low-density amorphous InGaZnO4 (4.75 g/cm³), O atom (bonded to 1 In, 1 Ga and 1 Zn; 3.51 Å from the defect) at an O vacancy (charge 0; the missing O was bonded to 1 In and 2 Ga; nearest metals Ga at 1.5 Å, In at 1.9 Å, Ga at 2.7 Å, Zn at 3.2 Å and Zn at 3.3 Å) | LAK on r2SCAN geometries (remark: such values missed their lab check; a learned potential made the glass) | C_Q (e²qQ/h) of ¹⁷O: 4.89 MHz